Calculated properties

crystal	symmetry	system	theory	remark	result
hafnium zirconium nitride (HfZr3N2)	P-3m1, no. 164	neutral Zr self-interstitial (Zr_i), supercell of 36 atoms	SOGGA	-	average DOS within approximately ±0.4 eV of the Fermi level 0.682 states/eV per atom
vanadium tantalum molybdenum sulfide (V2TaMoS8)	P-6m2, no. 187	I substituting for S (I_S) (site 4 of 4), substituted fraction x = 1/24	LDA	-	average DOS within approximately ±0.4 eV of the Fermi level 0.456 states/eV per atom; degree of spin polarisation around EF -13.57 %; total magnetization of the cell 4.273 μB; maximum local spin moment 0.772 μB
intermetallic Sr2PdAg	P4/mmm, no. 123	Mg substituting for Sr (MgSr), substituted fraction x = 1/16	HISS	-	average DOS within approximately ±0.4 eV of the Fermi level 0.375 states/eV per atom
Mo3S6Se2V	P3m1, no. 156	-	LDA	-	average DOS within approximately ±0.4 eV of the Fermi level 0.206 states/eV per atom; degree of spin polarisation around EF -10.37 %; maximum local spin moment 0.641 μB
iridium silver bismuth oxide (IrAgBi2O8)	P2/m, no. 10	-	HSE06	-	average DOS within approximately ±0.4 eV of the Fermi level 0.347 states/eV per atom
magnesium silver antimonide (MgAgSb)	I-4c2, no. 120	Ge substituting for Sb (GeSb), substituted fraction x = 1/8	LDA	-	average DOS within approximately ±0.4 eV of the Fermi level 0.205 states/eV per atom
D019 Co3Mo	-	Zn substituting for Co (ZnCo), substituted fraction x = 1/18	PBEsol	-	average DOS within approximately ±0.4 eV of the Fermi level 0.926 states/eV per atom; degree of spin polarisation around EF -0.71 %; total magnetization of the cell 2.26 μB; maximum local spin moment 0.348 μB
CaCuO2	P4/mmm	N substituting for O, 1 in 16	r²SCAN+D4	-	average DOS within approximately ±0.4 eV of the Fermi level 0.302 states/eV per atom
TaVSi	P-62m	neutral H interstitial, 27-atom cell	r2SCAN	-	average DOS within approximately ±0.4 eV of the Fermi level 0.464 states/eV per atom; degree of spin polarisation around EF -38.15 %; total magnetization of the cell 10.54 μB; maximum local spin moment 1.218 μB
Li2BaMg2Si2	R-3m	Au substituting for Li, 1 in 14	BEEF-vdW	-	average DOS within approximately ±0.4 eV of the Fermi level 0.175 states/eV per atom
barium chromium oxide (Ba3Cr2O8)	R-3m, no. 166	Fe substituting for Cr (FeCr), substituted fraction x = 1/4	HSE06	-	average DOS within approximately ±0.4 eV of the Fermi level 0.004 states/eV per atom; total magnetization of the cell 6 μB; maximum local spin moment 3.096 μB
1T-PtSe2	P-3m1	Ga substituting for Pt, 1 in 9	r²SCAN+D3(BJ)	-	average DOS within approximately ±0.4 eV of the Fermi level 0.199 states/eV per atom
tin germanide (Sn5Ge7)	P-4m2, no. 115	Ga substituting for Ge (GaGe) (site 4 of 4), substituted fraction x = 1/14	r2SCAN	-	average DOS within approximately ±0.4 eV of the Fermi level 0.136 states/eV per atom
lanthanum antimonide (La3Sb)	Pm-3m, no. 221	Si substituting for Sb (SiSb), substituted fraction x = 1/8	SG4	-	average DOS within approximately ±0.4 eV of the Fermi level 1.183 states/eV per atom
Sc4AuZn3	P4/mmm	-	WC	-	average DOS within approximately ±0.4 eV of the Fermi level 0.822 states/eV per atom
titanium molybdenum aluminum carbide (TiMo2AlC2)	P63/mmc, no. 194	-	OFR2	doubtful: the average over energy may be far from the value at the Fermi level itself, and can even change the other way	average DOS within approximately ±0.4 eV of the Fermi level 0.449 states/eV per atom